Computed values

DFT-r2SCAN predicts that MnRu6Ga5 (Cmmm) has an electrons per atom (filled shells, Ga 4p) of 2.1 and a band centre from the Fermi level (filled shells, Ga 4p) of -3.89 eV.